Calculated properties

crystal  space group  system  method  remark  result
Y2Au2Te  P-6m2  -  GGA-PBEsol  -  mass density 9.033 g/cc; mean nearest-neighbour (NN) spacing 2.948 Å; unit-cell parameter a 4.561 Å; lattice parameter c 7.135 Å; average distance from the Au site to its 3 nearest neighbors 2.634 Å
Sn3Si7  R3m  -  GGA-PBEsol  -  electronic density of states near the Fermi level (within about 0.2 eV) 0.075 states/eV per atom
trigonal HfW₃C₂As₂  #156  -  MACE-MPA-0 (machine-learned potential)  -  C44 103.5 GPa; Voigt-Reuss-Hill Poisson ratio ν_VRH 0.312; longitudinal sound speed in the polycrystalline material 5.085 km/s; transverse elastic wave velocity in the polycrystal 2.656 km/s; Debye characteristic temperature from elastic data 370.7 K
zinc-blende HgSe  -  +2% biaxial (110) strain at constant perpendicular cell length  BEEF-vdW  -  lowest Γ-point phonon frequency excluding acoustic modes (imaginary reported as negative) 91.59 cm⁻¹
triclinic LiSe₈  #2  -  r2SCAN+D3(BJ)  -  lowest Γ-point phonon frequency excluding acoustic modes (imaginary reported as negative) 27.36 cm⁻¹
rhombohedral CaAl₂As₂  #166  -  r2SCAN meta-GGA  -  unit-cell parameter a 3.977 Å; lattice parameter c 25.50 Å; mass density 3.478 g/cc; mean nearest-neighbour (NN) spacing 2.615 Å
Cu2O  Pn-3m  -  r2SCAN meta-GGA  -  lowest Γ-point phonon frequency excluding acoustic modes (imaginary reported as negative) 72.09 cm⁻¹
InNbO4  C2/m  -  GGA-PBEsol  -  computed VBM–CBM gap 3.56 eV
orthorhombic TiRuGa  #74  -  PET-OMat-S (machine-learned potential)  without LO-TO splitting  highest-frequency Γ mode without LO–TO splitting 372 cm⁻¹
Ca2PdCuAl4  Amm2  -  HSE06 hybrid DFT  -  electronic density of states near the Fermi level (within about 0.2 eV) 0.315 states/eV per atom
In5SnBiSb2Te  P1  -  r2SCANh  doubtful: it includes the strain energy of another functional's geometry  formation energy referenced to the P1 phases of In₅SnSb₃Te and In₅SnBi₃Te 2.381 meV per atom
tetragonal In₄GaAs₄Sb  #119  +1.5% biaxial (001) strain at constant perpendicular cell length  GGA-PBEsol  -  strain energy per atom 4.594 meV per atom; average of the two in-plane principal stresses (tension taken as positive) 1.680 GPa